First-principles data

According to r2SCAN+rVV10, YZrCo₂ (P4/mmm, No. 123) has a density of states within about 0.4 eV of the Fermi level of 0.469 states/eV per atom, a spin polarisation near the Fermi level of 36.48 % and a largest spin moment on one atom of 1.323 μB.

According to HSE06, a neutral missing manganese atom (next to 6 Co and 2 Ni) in Mn₆Co₅Ni (Immm, No. 71) (24-atom cell) has a largest spin moment on one atom of 3.720 μB.